- Pd7InGe2 (I4/mmm), (100) surface, 8.0 Å film: mBEEF calculated band gap 0.00 eV
- Ir₂Rh, (001)-oriented film, about 11 Å thick, with gold in place of the outermost rhodium: r²SCAN density of states within about 0.2 eV of the Fermi level 1.182 states/eV per atom
- TiNb₂TaC₄ (P4/mmm), neutral vacancy on the C sublattice (V_C) (next to 2 Nb, 2 Ta and 2 Ti), supercell size: 32 atoms, reference: pure elements: GGA-PBEsol (remark: doubtful) formation energy 0.38 eV
- La₃AuGa₂ (P4/mmm): r²SCAN formation energy -0.70 eV/atom
- Hf₃Nb₂C₃N₂, (110)-oriented film, ≈9-Å-thick layer with the outermost C substituted by Si, indices in the ordered crystal's lattice basis: r²SCAN calculated band gap 0.00 eV
- MgPd₅Ga (P4/mmm), neutral Pd antisite on the Mg site (Pd_Mg), supercell size: 28 atoms, reference: pure elements: PET-OMat-S (machine-learned potential) formation energy 1.76 eV
- barium diiodide (BaI₂) (P31m), Se replacing I (Se_I) (4-fold site), 1 in every 18 substituted: r²SCAN lattice constant a 9.207 Å, lattice constant c 5.239 Å, mean distance from the doped site to its 4 nearest neighbours 3.286 Å, change in volume per atom -0.762 %
- ζ′-Au₅Sn, Pd replacing Sn (Pd_Sn), 1 in every 4 substituted: r2SCAN+D3(BJ)-ATM (remark: doubtful) density of states within about 0.4 eV of the Fermi level 0.346 states/eV per atom
- ordered Sn₀.₅Si₀.₅O₂ (Pc): LAK mean electron effective mass 0.58 m_e
- Ni₄Zn(110) surface (I4/m), 7.8 Å thick: HSE calculated band gap 0.00 eV
- InAlS2Se (Cmc21): HSE06+D3 hole mass (harmonic mean over directions) 0.878 m_e
- Pd₂B (Pnnm), Ga replacing B (Ga_B), 1 in every 8 substituted: HSE substitution energy 0.47 eV
- Pd₃Cu₂Au₃ (Amm2): rSCAN density of states within about 0.4 eV of the Fermi level 0.469 states/eV per atom
- dimagnesium tricarbide (Mg₂C₃) (Pnnm), Re replacing Mg (Re_Mg), 6.25% Re-doped: r²SCAN (remark: doubtful) largest spin moment on one atom 0.368 μB
- Fe₄Co₃Pd (I4/mmm): r²SCAN (remark: doubtful: it relaxed to a cell whose proportions differ from the given one's by over 8%) elastic constant C13 173.2 GPa, elastic constant C33 226.7 GPa, elastic constant C44 125.4 GPa, largest spin moment on one atom 3.169 μB, Poisson's ratio (Hill average) 0.328, longitudinal speed of sound in a polycrystal 5.716 km/s
- Ba2SrMg (P4/mmm), (110) surface, 9.2 Å film: r2SCAN+SOC surface energy 0.39 J/m2